formula	system	method	upward displacement of the Se atom at 14.93 fs [Å]	upward displacement of the Se atom at 32.44 fs [Å]	upward displacement of the Se atom at 52.03 fs [Å]	upward displacement of the Se atom at 86.06 fs [Å]	upward displacement of the Se atom at 128.06 fs [Å]	upward displacement of the Se atom at 176.06 fs [Å]
monolayer WSe2	recoil ejection of Se from the surface, kick along the outward normal to the Se atom, which has 3 Se-W bonds to the surface and is outermost, 1.51 nm² cell at 0 K, one trajectory after a recoil of 6.259 eV	r2SCAN molecular dynamics	0.56	1.08	1.52	2.02	2.51	3.00